Simulation summary

At the PET-OMAD-S (machine-learned potential) level, Sr2CuSi (space group R3m) shows an elastic stiffness c44 of 37.42 GPa and a Poisson's ratio (Hill) of 0.118.
According to DFT (r2SCAN), a (001) slab of ScInZnSe3 (space group P21/m) (t_film = 9.7 Å) has an ionization potential of 5.27 eV.
At the r2SCAN+D3(BJ)-ATM+SOC level, Al2InGa3As2Sb4 (space group C2) (remark: doubtful: it includes the strain energy of another functional's geometry) shows a mixing enthalpy with respect to C222 In3Ga3As2Sb4 and C222 Al3Ga3As2Sb4 of 7.059 meV per atom.
According to HSE06+D3(BJ), Re substituting for In (site 2 of 2) in epsilon-InSe (space group P-6m2) (1 in 16) (remark: doubtful) has a substitution energy E_sub of 4.33 eV.